Calculated properties

Q: What does MACE-MPA-0 (machine-learned potential) give for neutral v(Si) (next to 3 Ge and 1 Si) in Sn3Ge5Si4 (Cm) (36-atom supercell, referenced to the pure elements) (remark: doubtful)?
A: The formation energy is 0.70 eV.

Task: estimate the PBEsol result for a film with its surfaces parallel to the (101) planes of Y3Rh2Sn (~10 Å thick, indexed on the ordered crystal's axes, outermost Rh replaced by Ir).
Answer: work function 3.44 eV

Q: What does PBEsol give for SrRu2SiP (I4mm)?
A: The volume is 17.3 Å³ per atom.

Q: What does HSE06 give for neutral v(Ca) in CaYPd6 (P4/mmm) (supercell size: 32 atoms)?
A: The density of states within about 0.4 eV of the Fermi level is 0.410 states/eV per atom.

Q: What does LDA give for a sheet of ScI3 (R-3) (4 layers)?
A: The ionization energy is 6.48 eV.

Q: What does optB88-vdW give for Zr6Sc2Si (Immm)?
A: The density of states within about 0.4 eV of the Fermi level is 1.216 states/eV per atom.

Task: estimate the HSE06 result for BaSrBiCl (Cm).
Answer: computed band gap 1.40 eV

Task: estimate the HSE06 result for a CsNaZnS2(001) slab (C2/c) (8.2 Å thick film).
Answer: computed smallest direct gap 3.002 eV

Task: estimate the rVV10 result for a 2D form of Ta2Te3 (P2_1/m) (1-layer).
Answer: formation energy -0.09 eV per atom

Task: estimate the PET-OMAD-S (machine-learned potential) result for an Y3C(11-20) slab (R-3m) (7.1 Å thick film).
Answer: surface energy 1.03 J/m²

Q: What does HSE06 give for neutral v(P) (next to 2 Al and 2 In) in ordered In0.2Al0.8P0.4As0.6 (Cm) (30-atom supercell, referenced to the pure elements) (remark: doubtful: it includes the strain energy of another functional's geometry)?
A: The formation energy is 3.74 eV.

Q: What does vdW-DF2 give for a CoAuAgSn2(11-20) slab (P3m1) (8.7 Å thick film) (remark: doubtful: it includes the strain energy of another functional's geometry)?
A: The surface energy is 0.07 J/m².

Task: estimate the rSCAN result for RhPt4Cu7 (P-3m1).
Answer: density of states within about 0.4 eV of the Fermi level 0.517 states/eV per atom

Q: What does PBEsol give for CaRu2O6 (P-31m)?
A: The shear modulus (Hill average) is 43.22 GPa, the Young's modulus (Hill average) is 113.9 GPa, the elastic constant C11 is 229.4 GPa, the elastic constant C12 is 134.8 GPa, the elastic constant C13 is 64.32 GPa and the elastic constant C33 is 93.60 GPa.

Task: estimate the LDA result for the (10-10) surface of YbZnPb (P63mc) (12.2 Å film) (remark: 4f levels left out).
Answer: computed band gap 0.00 eV

Task: estimate the r²SCAN result for Cu2AgAl3 (P4/mmm).
Answer: density of states within about 0.4 eV of the Fermi level 0.290 states/eV per atom

Task: estimate the r²SCAN result for neutral v(Ge) (next to 6 Hf and 3 Ti) in HfTiGe (P31m) (27-atom supercell, referenced to the pure elements).
Answer: formation energy 4.38 eV

Q: What does r2SCAN+D3(BJ) give for ordered W0.5Mo0.5STe (P2/m)?
A: The volume is 21.5 Å³ per atom.

Q: What does rev-vdW-DF2 give for neutral v(Si) (next to 2 Ge, 1 Si and 1 Sn) in Sn3Ge4Si5 (P1) (24-atom supercell, referenced to the pure elements) (remark: doubtful: it includes the strain energy of another functional's geometry)?
A: The formation energy is 1.06 eV.

Q: What does PBEsol give for a HfZr3Nb(010) slab (P-1) (21.0 Å thick film)?
A: The density of states within about 0.2 eV of the Fermi level is 1.340 states/eV per atom.

Task: estimate the PBEsol result for a TiCu2(10-10) slab (P6_3/mmc) (12.5 Å thick film).
Answer: work function 4.08 eV

Q: What does HSE06 give for HgGa2Se2 (C2/m) (remark: doubtful: it includes the strain energy of another functional's geometry)?
A: The formation energy is -0.52 eV per atom.

Task: estimate the HSE06 result for the (110) surface of PdAuIn2 (Fm-3m) (4.7 Å film) (remark: doubtful).
Answer: work function 4.41 eV

Q: What does HSE06 give for neutral v(Fe) (site 2 of 2) in Fe6GaGe (P-6m2) (supercell size: 24 atoms)?
A: The density of states within about 0.4 eV of the Fermi level is 0.348 states/eV per atom, the spin polarisation near the Fermi level is -32.87 %, the net spin moment of the cell is 46.25 μB and the largest spin moment on one atom is 2.942 μB.

Q: What does optB88-vdW give for ordered Ba0.5Ca0.5Rh3Ge2 (P6/mmm)?
A: The formation energy is -0.49 eV per atom.

Task: estimate the PBEsol result for the (100) surface of CaCu2As2 (P4/nmm) (8.2 Å film).
Answer: work function 4.24 eV

Q: What does PBEsol give for Y substituting for Ta in Ba3Ta2O7 (I4/mmm) (1 in 4)?
A: The density of states within about 0.4 eV of the Fermi level is 0.242 states/eV per atom.

Task: estimate the HSE06 result for neutral v(Te) in Y4As3Te (Pmmm) (supercell size: 32 atoms).
Answer: density of states within about 0.4 eV of the Fermi level 0.227 states/eV per atom

Q: What does PBEsol give for a NiCu(100) slab (Pnma) (3.5 Å thick film)?
A: The magnetic moment is 0.28 μB per atom.

Task: estimate the PBEsol result for Ru3Rh2CoAl6 (C2/m) (remark: doubtful: the average over energy may be far from the value at the Fermi level itself, and can even change the other way).
Answer: density of states within about 0.4 eV of the Fermi level 0.485 states/eV per atom

Q: What does PBEsol give for Nb substituting for Hf (12-fold site) in Hf6GeAs2 (P31m) (1 in 18)?
A: The density of states within about 0.4 eV of the Fermi level is 0.543 states/eV per atom.

Q: What does HSE06 give for Li2CdSiTeSe3 (Cm)?
A: The mean distance from Se to its 4 nearest neighbours is 2.515 Å and the mean distance from Te to its 4 nearest neighbours is 2.688 Å.